Simulation summary

Q: What does r²SCAN give for the Sb_Zn defect in orthorhombic Cu2ZnSiSe4 (substituted fraction x = 1/4)?
A: The ΔE_sub is 2.9 eV.

Task: estimate the DFT-LDA result for the Se_Te defect in tetragonal CuInSiTe4 in I-4, tetragonal (substituted fraction x = 1/20) (remark: doubtful: it includes the strain energy of another functional's geometry).
Answer: ΔE_sub -0.4 eV

Task: estimate the MS0 result for the C_N defect (site 2 of 3) in monoclinic Cr3N2 in C2/m, monoclinic (substituted fraction x = 1/18) (remark: doubtful: it includes the strain energy of another functional's geometry).
Answer: ΔE_sub 0.9 eV

Task: estimate the DFT-LDA result for the Te_B defect in tetragonal In2Ga2BAs5 in I-4m2, tetragonal (substituted fraction x = 1/5) (remark: doubtful: it includes the strain energy of another functional's geometry).
Answer: ΔE_sub -1.8 eV

Q: What does GGA-PBEsol give for Co substituting for Ni in Li2NiO6I in R3 (1 in 4) (remark: doubtful)?
A: The ΔE_sub is -0.8 eV.

Q: What does r²SCAN give for the Mo_Nb defect in trigonal Ba3FeNb2O9 in P-3m1, trigonal (substituted fraction x = 1/6) (remark: doubtful)?
A: The ΔE_sub is 2.6 eV.

Q: What does vdW-DF2 give for the Hg_Cd defect in tetragonal Cu2CdGeSe4 (substituted fraction x = 1/5) (remark: doubtful: it includes the strain energy of another functional's geometry)?
A: The ΔE_sub is 1.2 eV.

Q: What does r²SCAN+rVV10 give for Au substituting for Ni (next to 4 Co, 4 Fe and 4 Ni) in MnFeCo2Ni4 in P4mm (1 in 16) (remark: doubtful: it includes the strain energy of another functional's geometry)?
A: The ΔE_sub is 0.7 eV.